Compound	Space group	System	Theory	Remark	Energy of formation [eV]
ordered Sc0.625Al0.375N	No. 35	neutral Sc vacancy (site 3 of 4), 32-atom cell, μ_i = μ_i(pure element)	GGA-PBE	doubtful: it includes the strain energy of another functional's geometry	8.76
HfZrCrN3	No. 156	neutral antisite Cr on the Zr sublattice, 24-atom cell, μ_i = μ_i(pure element)	GGA-PBE	-	2.82